First-principles data

With r²SCAN, we obtain for a defect pair of zirconium replacing aluminum and carbon replacing nitrogen (Zr_{Al}–C_{N}) in AlN (charge 0, atom: Al with 3 N at 1.90 Å and 1 C at 1.92 Å, 1.9 Å from the defect) a ground-state Bader charge of Al of 2.37 e and a Bader charge difference Δq of Al (defective minus pristine crystal) of -0.03 e.

With r²SCAN, we obtain for an Al atom (bonded to 4 O at 1.75 to 1.88 Å and 1 H at 1.80 Å; bonded to the added H; 2.8 Å into the amorphous Al2O3 from the electrode's outer plane) at H on O's site (1.5 Å into the amorphous Al2O3 from the electrode's outer plane) in a stack of W(110)/a-Al2O3/W(110) (+6.2 O/nm²) (remark: one small model of the interface; the stack has a lower, rebuilt form; includes a wider rearrangement of the stack; atoms move off their sites) a Bader charge on Al in the ground state of 2.57 e and an electron gain on the core-hole atom in bands within about 1 eV of the Fermi level of 0.06.

Calculations on rhenium replacing aluminum (Re_{Al}) in α-Al2O3 (space group R-3c) (charge +4, atom: Al with 6 O at 1.76 to 2.20 Å, 2.9 Å from the defect) with r²SCAN yield a ground-state Bader charge of Al of 2.50 e and a Bader charge difference Δq of Al (defective minus pristine crystal) of -0.01 e.